compound  symmetry  method  CIE L*  a* (CIELAB colour)  CIELAB b*  chroma in the CIE L*a*b* colour space
B4Ir3La2Ru2  Fmmm  r²SCAN  75  -1  1  1
ordered YSe0.25S0.75  P6_3/mmc  r²SCAN  89  -7  29  30
Ca2InNSn  P4/mmm  r²SCAN  80  -3  5  6
AuYZn3  Cmcm  r²SCAN  83  6  13  14
BaCaRh2In4  Amm2  r²SCAN  75  2  3  3
Al2Cu8Ga  C2/m  r²SCAN  81  7  2  7
BiInMg6  P4/mmm  r²SCAN  90  -2  -1  2
IrMgRhSi  F-43m  r²SCAN  73  1  -2  2
AuSnAs2  C2/m  r²SCAN  79  2  0.00  2
Ga2Si5Y4  P2/m  r²SCAN  79  0.00  3  3
V2Ru3Zn  P4/mmm  r²SCAN  85  0.00  1  1
Al5Cu2Hf  I4/mmm  r²SCAN  81  -3  2  3
PdSi3Zr  P2/m  r²SCAN  78  -1  3  3
PtRh2Sn2  Cmc2_1  r²SCAN  76  2  3  4
Mo3Pt2Rh2  P-1  r²SCAN  85  0.00  0.00  1
InIrMgRh  F-43m  r²SCAN  78  2  4  4